{"compound": "cubic YFe4Sb12 (yttrium iron antimonide)", "space_group": "Im-3", "method": "r2SCAN", "5p orbital population per Sb atom (occupied states)": 3.3, "occupied Sb 5p band centre relative to E_F [eV]": -3.29}
{"compound": "TiMo", "space_group": "Cmmm", "method": "r2SCAN", "3d orbital population per Ti atom (occupied states)": 2.8, "occupied Ti 3d band centre relative to E_F [eV]": -1.38, "4d orbital population per Mo atom (occupied states)": 5.4, "occupied Mo 4d band centre relative to E_F [eV]": -1.99}